DFT results

Compound  Space group  Functional  Result
VAgAu2  P4/mmm  DFT (r2SCAN)  ħω_p (intraband, unscreened) 4.60 eV; lowest principal unscreened plasma frequency 3.86 eV; quasi-static Q_LSPR (−ε_1/ε_2) at 633 nm 0.40; solar energy absorption of an opaque layer 35 %; T_lum (film thickness 10 nm) 21 %; bandwidth of hyperbolic dispersion 0.00 eV
ZrVZn4  F-43m  DFT (r2SCAN)  ħω_p (intraband, unscreened) 2.48 eV; lowest bulk plasmon energy 14.42 eV; solar energy absorption of an opaque layer 43 %; T_lum (film thickness 10 nm) 16 %; mean ε2 over 800–2500 nm (interband only, no Drude term) 29
La3Ir4Ge4  Immm  DFT (r2SCAN)  ħω_p (intraband, unscreened) 2.85 eV; lowest principal unscreened plasma frequency 2.09 eV; lowest bulk plasmon energy 14.56 eV; solar energy absorption of an opaque layer 48 %; T_lum (film thickness 10 nm) 29 %; bandwidth of hyperbolic dispersion 0.00 eV
ZrRhPd2  P4/mmm  DFT (r2SCAN)  ħω_p (intraband, unscreened) 4.42 eV; lowest principal unscreened plasma frequency 4.16 eV; lowest bulk plasmon energy 9.33 eV; solar energy absorption of an opaque layer 44 %; T_lum (film thickness 10 nm) 10 %; bandwidth of hyperbolic dispersion 0.00 eV
Y2BiTeO8  Cmmm  DFT (r2SCAN)  ħω_p (intraband, unscreened) 2.34 eV; lowest principal unscreened plasma frequency 0.31 eV; lowest bulk plasmon energy 1.64 eV; interband threshold energy E_ib 2.23 eV; width Δ(ħω) of the transparency band above the plasmon 0.58 eV; solar energy absorption of an opaque layer 77 %
Ta6IrSn  Pm-3  DFT (r2SCAN)  ħω_p (intraband, unscreened) 3.17 eV; lowest bulk plasmon energy 21.16 eV; quasi-static Q_LSPR (−ε_1/ε_2) at 633 nm 0.13; solar energy absorption of an opaque layer 38 %; T_lum (film thickness 10 nm) 15 %; mean ε2 over 800–2500 nm (interband only, no Drude term) 44
Y2MgZrO  P4/mmm  DFT (r2SCAN)  ħω_p (intraband, unscreened) 3.85 eV; lowest bulk plasmon energy 8.14 eV; solar energy absorption of an opaque layer 47 %; T_lum (film thickness 10 nm) 25 %; bandwidth of hyperbolic dispersion 0.00 eV; mean ε2 over 800–2500 nm (interband only, no Drude term) 22
Hf3ZnN  Cmcm  DFT (r2SCAN)  ħω_p (intraband, unscreened) 3.90 eV; lowest principal unscreened plasma frequency 2.66 eV; lowest bulk plasmon energy 16.91 eV; solar energy absorption of an opaque layer 49 %; T_lum (film thickness 10 nm) 26 %; bandwidth of hyperbolic dispersion 0.00 eV
Cu15Au4Ge  P4/mmm  DFT (r2SCAN)  ħω_p (intraband, unscreened) 7.15 eV; lowest principal unscreened plasma frequency 6.64 eV; quasi-static Q_LSPR (−ε_1/ε_2) at 633 nm 1.2; solar energy absorption of an opaque layer 22 %; T_lum (film thickness 10 nm) 36 %; bandwidth of hyperbolic dispersion 0.00 eV
TiCo2Zn  P4/mmm  DFT (r2SCAN)  ħω_p (intraband, unscreened) 3.60 eV; lowest principal unscreened plasma frequency 1.33 eV; lowest bulk plasmon energy 14.57 eV; solar energy absorption of an opaque layer 45 %; T_lum (film thickness 10 nm) 17 %; bandwidth of hyperbolic dispersion 0.45 eV
NiRu3Al4  Pmmm  DFT (r2SCAN)  ħω_p (intraband, unscreened) 5.36 eV; lowest principal unscreened plasma frequency 4.98 eV; lowest bulk plasmon energy 23.27 eV; solar energy absorption of an opaque layer 42 %; T_lum (film thickness 10 nm) 35 %; bandwidth of hyperbolic dispersion 0.00 eV
Mg8Pt2In  C2/m  DFT (r2SCAN)  ħω_p (intraband, unscreened) 5.28 eV; lowest principal unscreened plasma frequency 4.41 eV; lowest bulk plasmon energy 12.28 eV; quasi-static Q_LSPR (−ε_1/ε_2) at 633 nm 1.0; solar energy absorption of an opaque layer 25 %; T_lum (film thickness 10 nm) 25 %
Zr3Ir4  R-3  DFT (r2SCAN)  ħω_p (intraband, unscreened) 2.91 eV; lowest principal unscreened plasma frequency 2.76 eV; lowest bulk plasmon energy 13.59 eV; solar energy absorption of an opaque layer 41 %; T_lum (film thickness 10 nm) 21 %; bandwidth of hyperbolic dispersion 0.00 eV
Ti2MoCo  P4/mmm  DFT (r2SCAN)  ħω_p (intraband, unscreened) 5.47 eV; lowest principal unscreened plasma frequency 4.88 eV; lowest bulk plasmon energy 14.77 eV; solar energy absorption of an opaque layer 38 %; T_lum (film thickness 10 nm) 14 %; bandwidth of hyperbolic dispersion 0.00 eV
Mn2RuSi  F-43m  DFT (r2SCAN)  ħω_p (intraband, unscreened) 2.41 eV; lowest bulk plasmon energy 20.24 eV; solar energy absorption of an opaque layer 46 %; T_lum (film thickness 10 nm) 20 %; mean ε2 over 800–2500 nm (interband only, no Drude term) 35
Pd7InTe2  I4/mmm  DFT (r2SCAN)  ħω_p (intraband, unscreened) 3.38 eV; quasi-static Q_LSPR (−ε_1/ε_2) at 633 nm 0.63; solar energy absorption of an opaque layer 37 %; T_lum (film thickness 10 nm) 29 %; bandwidth of hyperbolic dispersion 0.00 eV; mean ε2 over 800–2500 nm (interband only, no Drude term) 48